r²SCAN gives substitutional Al on the Ti site at the Σ5 (210)/[001] STGB of rock-salt TiN (substituting on the most open Ti site, one solute atom per 0.80 nm²) (remark: not checked against measurements) an E_seg relative to a substitutional site in bulk TiN (negative if bound) of 0.01 eV.